When (cyclopentadienyl)tris(dimethylamido)hafnium adsorbed on a full inhibitor layer of benzotriazole (bound by benzotriazole + NH2* → C6H4N3* + NH3; 3.4 per nm²) on amorphous Si3N4 film surface with NH2 and NH site densities of 4.3 and 4.3 nm⁻², respectively (1.16 nm² slab cell, gas phase at 10 Pa) is calculated with transition-state theory on ωB97M-V//r2SCAN+rVV10 (remark: not checked against measurements; one patch of a glass that a learned potential made; the slab has a lower form; with estimated vibrations), the log10 θ_mol,eq (fractional, non-reactive) at 250 °C is -7.8.
We ran transition-state theory on optB88-vdW//r2SCAN+rVV10 on tricarbonyl(trimethylenemethane)ruthenium adsorbed on a full inhibitor layer of benzoic acid (bound by PhCOOH + OH* → C7H5O2* + H2O; 0.7 per nm²) on methylated a-SiO2 (SiOCH model) with 2.8 Si-CH3 and 1.4 OH per nm² (1.45 nm² slab cell, gas phase at 10 Pa) (remark: not checked against measurements; one patch of a glass that a learned potential made; the slab may have a lower form; with estimated vibrations) and found that its log10 θ_mol,eq (fractional, non-reactive) at 250 °C is -6.8.
We ran transition-state theory on optB88-vdW//r2SCAN+rVV10 on H2O adsorbed on a full inhibitor layer of bis(dimethylamino)dimethylsilane (bound by SiMe2(NMe2)2 → SiC4H12N* + C2H6N*; 1.3 per nm²) on bare W(110) surface (1.48 nm² slab cell, gas phase at 10 Pa) (remark: r2SCAN+rVV10 missed its lab check on layers' densities and losses) and found that its log10 θ_mol,eq (fractional, non-reactive) at 250 °C is -10.4.
We ran transition-state theory on rev-vdW-DF2//r2SCAN+rVV10 on tricarbonyl(trimethylenemethane)ruthenium adsorbed on a full inhibitor layer of (dimethylamino)trimethylsilane (bound by SiMe3(NMe2) → SiC5H14N* + ½ H2; 1.9 per nm²) on bare Ru(0001) surface (1.57 nm² slab cell, gas phase at 10 Pa) (remark: not checked against measurements; it binds more strongly between the inhibitors; with estimated vibrations) and found that its log10 θ_mol,eq (fractional, non-reactive) at 250 °C is -14.9.